DFT results

transition-state theory on optB88-vdW//r2SCAN+rVV10 gives the reaction RuO4 → RuO3* + O* at a full inhibitor layer of 1-octanethiol (bound by OctSH → C8H17S* + ½ H2; 5.7 per nm²) on clean Ru(0001) surface (1.57 nm² periodic slab, gas held at 10 Pa) (remark: not checked against measurements; from a constrained structure, not a true saddle; the inhibitors move aside, over an unknown barrier; the rate leaves out the wait in a deeper state, so may be far too fast; the top may be a constrained point on the way into the layer; with estimated vibrations) a log10 of the reaction probability per impingement at T = 250 °C of -6.1.
transition-state theory on optB88-vdW//r2SCAN+rVV10 gives the reaction [C5H9O2]* + Mo(CO)6 → [C5H9O2]Mo(CO)5* + CO at a full inhibitor layer of pivalic acid (bound by tBuCOOH → C5H9O2* + ½ H2; 3.9 per nm²) on bare TiN(100) slab (1.78 nm² periodic slab, gas held at 10 Pa) (remark: not checked against measurements; from a constrained structure, not a true saddle; the reference layer relaxed to a lower form; with estimated vibrations) a log10 of the reaction probability per impingement at T = 250 °C of -55.9.
transition-state theory on r2SCAN+rVV10 predicts that the reaction Co(CO)2* + H2 → Co(CO)(H2)* + CO on product state of O-H* + CoCp(CO)2 → O-Co(CO)2* + CpH on a-SiO2 at 4.1 OH nm⁻² (1.45 nm² periodic slab, gas held at 10 Pa) (remark: not checked against measurements; a lower path may exist; no saddle was found; one patch of a glass that a learned potential made; the precursor's own reaction is doubtful; the slab has a lower form) has a log10 of the reaction probability per impingement at T = 250 °C of -12.9.